Q: What does MACE-MPA-0 (machine-learned potential) give for a (1 1 0)-oriented B2 PdCu surface in #221 (10.7 Å thick film)?
A: The surface formation energy is 1.35 J/m².

Q: What does GGA-PBEsol give for Si substituting for Ga (site 2 of 3) in a sheet of GaTe (8.33% Si) (remark: doubtful)?
A: The electron work function is 3.56 eV.

Task: estimate the GGA-PBE result for a neutral V_{Mg} center in karrooite (magnesium dititanate) in #63 (48-atom host supercell).
Answer: calculated largest eigenvalue gap in the neighborhood of the Fermi level 2.659 eV and calculated energy gap between occupied and unoccupied states 0.000 eV
In experiments on undoped MgTi2O5 (Cmcm), the band gap is 3.6 eV (298 K).

Task: estimate the r²SCAN result for the (110) surface of zinc-blende InP in F-43m (12.6 Å film).
Answer: surface formation energy 0.72 J/m²
Experiment gives it a surface energy of 0.86 J/m² ((110) face, fracture surface energy).